Calculated properties

r2SCAN meta-GGA run on copper germanium sulfide (Cu2GeS3) (Fdd2, #43) finished: average Bader volume of Cu = 13.5 Å³, average Bader volume of Ge = 13.7 Å³, average Bader volume of S = 23.0 Å³
r2SCAN meta-GGA run on ZrCoPtZn (F-43m, #216) finished: formation energy per atom = -0.63 eV per atom
r2SCAN+rVV10 run on RbSnS4 (P2_1/c, #14) finished: elastic stiffness constant C44 = 13.0 GPa, elastic stiffness constant C55 = 9.5 GPa, elastic stiffness constant C66 = 16.5 GPa, elastic stiffness constant C15 = 3.0 GPa, elastic stiffness constant C25 = 5.4 GPa, elastic stiffness constant C35 = 1.7 GPa
r2SCAN meta-GGA run on LaAu4In2 (I4/mmm, #139) finished: occupation n_5s per In atom = 1.1, mean energy of the filled indium 5s states measured from the Fermi level = -6.58 eV, occupation n_5p per In atom = 2.4, mean energy of the filled indium 5p states measured from the Fermi level = -4.05 eV
r2SCAN+rVV10 run on BiGaO3 (R-3, #148) finished: occupation n_6s per Bi atom = 1.6, VBM-referenced center of mass of the occupied Bi 6s partial DOS = -8.21 eV, occupation n_6p per Bi atom = 1.5, VBM-referenced center of mass of the occupied Bi 6p partial DOS = -2.97 eV, occupation n_4s per Ga atom = 0.5, VBM-referenced center of mass of the occupied Ga 4s partial DOS = -5.47 eV
r2SCAN meta-GGA run on MgGa2Al6 (C2/m, #12) finished: real dielectric function ε1(633 nm) = -55, ε2 at 633 nm = 31
r2SCAN+rVV10 run on IrO(Se2O5)(SeO3) (Cc, #9) finished: TC = 59 K, MFA critical temperature Tc = 114 K, Curie–Weiss temperature = 114 K, magnon bandwidth = 107 meV, spin wave stiffness parameter Dsw = 196 meV Å², exchange constant A = 0.44 pJ/m
r2SCAN meta-GGA run on Pd6PtAg (Fm-3m, #225) finished: occupation n_4d per Pd atom = 9.3, mean energy of the filled palladium 4d states measured from the Fermi level = -2.47 eV, occupation n_5d per Pt atom = 9.0, mean energy of the filled platinum 5d states measured from the Fermi level = -2.90 eV, occupation n_4d per Ag atom = 9.8, mean energy of the filled silver 4d states measured from the Fermi level = -4.09 eV
r2SCAN meta-GGA run on YScZn2Sn2 (P6_3/mmc, #194) finished: absorption cross section per unit volume of a small sphere in water from 400 to 700 nm = 13 μm²/μm³, absorption cross section per unit volume of a small sphere in water from 700 to 1350 nm = 3.2 μm²/μm³
r2SCAN meta-GGA run on Sc3Mg13 (Amm2, #38) finished: electronic DOS at the Fermi energy = 0.66 per eV per atom
r2SCAN meta-GGA run on YPtZn (Pnma, #62) finished: dip position in the reflection spectrum = 410 nm, reflectance at the dip = 42 %
r2SCAN meta-GGA run on CoSe5 (P2/m) finished: mean imaginary part of the interband dielectric function from 800 to 2500 nm = 17
r2SCAN meta-GGA run on Nb6RuAl (Pm-3, #200) finished: electric field gradient Vzz at Nb = 11.1 ×10²¹ V/m², (Vxx − Vyy)/Vzz at the Nb site = 0.62, magnitude of e²qQ/h at the Nb site = 86.0 MHz, position of the highest-frequency peak in the niobium NQR spectrum = 13.9 MHz, electric field gradient Vzz at Ru = 0.00 ×10²¹ V/m², electric field gradient Vzz at Al = 0.00 ×10²¹ V/m²
r2SCAN meta-GGA run on Mg3B7O13F (R3c, #161) finished: average Bader charge of Mg = 1.78 e, average Bader charge of B = 2.44 e, average Bader charge of O = -1.65 e, average Bader charge of F = -0.92 e
r2SCAN meta-GGA run on SrIn2Sn2 (P-3m1) finished: mean imaginary part of the interband dielectric function from 800 to 2500 nm = 11
HSE06 hybrid DFT run on ytterbium(II) chloride (YbCl2) (Pbca, #61) finished: calculated band gap Eg = 3.53 eV
r2SCAN meta-GGA run on Fe2CuAl (I4/mmm) finished: unscreened free-carrier plasma energy ħω_p = 6.10 eV, minimum principal-axis bare plasma energy ħω_p,min = 5.87 eV, energy of the lowest plasmon mode = 17.30 eV, localised surface plasmon Q factor (−ε1/ε2) for 633 nm light = 0.42, solar-weighted absorptance of an optically thick sample = 36 %, visible light transmission (VLT) through a 10 nm film = 30 %
r2SCAN meta-GGA run on UPuRuPd (F-43m) finished: minimum plutonium–palladium bond distance d_min = 2.82 Å, minimum uranium–plutonium bond distance d_min = 2.82 Å, minimum uranium–ruthenium bond distance d_min = 2.82 Å
r2SCAN meta-GGA run on Mg8Ni2In (C2/m, #12) finished: V/N = 19.0 Å³/atom
r2SCAN meta-GGA run on Na2Cu(SO4)2·2H2O (P21/c) finished: average electron effective mass = 38.00 m_e
r2SCAN+U shifted to the HSE06 gap run on NaFe2(HPO4)(PO4) (P-1, #2) finished: RI (long-wavelength limit) = 1.59, ε_inf = 2.53, 589 nm refractive index = 1.61, Δn (long-wavelength limit) = 0.032, optical birefringence at 589 nm = 0.033, Abbe number (νd) = 52
r2SCAN meta-GGA run on Na2ZnPt2O6 (C2/m, #12) finished: ΔE_hull = 0.0 meV atom⁻¹, E_coh = 4.14 eV per atom, mass density = 7.52 g/cm3, formation energy with SOC = -1.246 eV per atom
r2SCAN+rVV10 run on CsCuNpTe3 (Cmcm, #63) finished: energy separation to the next valence band of the same spin = 0.01 eV
r2SCAN meta-GGA run on YPdAl (Pnma, #62) (remark: metallic, and in good metals electrons carry most of the heat) finished: electronic thermal conductivity κe at room temperature estimated using the Wiedemann-Franz law = 21 W/(m K), B/G = 3.20, longitudinal sound velocity = 4.85 km s⁻¹, S-wave velocity VS = 2.28 km s⁻¹, Debye-averaged speed of sound = 2.56 km s⁻¹, ΘD = 282 K, κL,min = 0.71 W/(m K)